Compound  Space group  Case  Method  Remark  Result
gallium arsenide  F-43m, #216  As replacing Ga at a full screw dislocation, Burgers vector 1/2⟨110⟩, line along ⟨110⟩, core structure: glide set, reconstructed with a double period, one defect per 16.0 Å of line  HSE06 on r2SCAN geometries  not checked against measurements  transition level above the bulk valence band (+1/0, in the bulk) 0.86 eV
silicon carbide  P63mc, #186  substitutional P on the Si site at the C core of the basal 90° Shockley partial dislocation, 4H polytype, Burgers vector 1/3⟨1-100⟩, line along ⟨11-20⟩, glide plane (0001), core structure: glide set, with the single-period reconstruction, one defect per 12.3 Å of line  r2SCAN meta-GGA  not checked against measurements  transition level above the bulk valence band (+1/0, at the core) 1.78 eV; transition level above the bulk valence band (0/-1, at the core) 1.96 eV